Calculated properties

Q: What does B2GP-PLYP-D3(BJ)//ωB97X-D3(BJ) give for the gas-phase atomization of VI to V + I (remark: not checked against measurements; includes a large, rough spin-orbit shift; a ground state's spin is unsure)?
A: The dissociation energy at 0 K is 2.91 eV.

Task: estimate the HSE06 on r²SCAN geometries result for an O atom (bonded to 2 In and 1 Ga; 2.87 Å from the defect) at an O vacancy holding two H (charge +2; as one H on metal and a hydroxyl; the missing O was bonded to 2 In and 1 Ga; nearest metals Ga at 1.8 Å, In at 2.1 Å, In at 3.0 Å, Ga at 3.7 Å and Ga at 3.7 Å) in amorphous InGaZnO4 (remark: such values missed their lab check; a learned potential made the glass).
Answer: ¹⁷O quadrupole coupling C_Q (eQV_zz/h) 4.16 MHz

Task: estimate the r²SCAN-D4/SMD//B3LYP-D4 result for the aqueous oxidation of the Ge-Ge bond of Ge(GeH3)(OH)2-GeH3 (a cluster model of germanium) by HOCl (3 further explicit waters, etchant at 1 mol/L, multistep oxidation) (remark: this method missed its lab check; the change with temperature is unreliable; B3LYP-D4 and ωB97M-V disagree, so the saddle may be misplaced; ωB97M-V's barriers for Ge and SiGe are far above those from measured etch rates).
Answer: per-bond log10 TST rate (rate in s⁻¹) for 1 M etchant at T = 80 °C 3.0

Task: estimate the ωB97M-V/SMD//B3LYP-D4 result for the aqueous cleavage of the Si-O bond of Si(OH)3-OC2H5 (a cluster model of deposited SiO2) by HF2⁻ (3 further explicit waters, etchant at 1 mol/L, associative path) (remark: this method missed its lab check).
Answer: Gibbs free energy of activation ΔG‡ at 25 °C for the greatest climb from the reactants or any previously reached minimum 46.9 kJ mol⁻¹, per-bond log10 TST rate (rate in s⁻¹) for 1 M etchant at T = 25 °C 4.6 and dilute-limit log k at 25 °C (k = second-order Eyring rate constant per bond in M⁻¹ s⁻¹) 4.6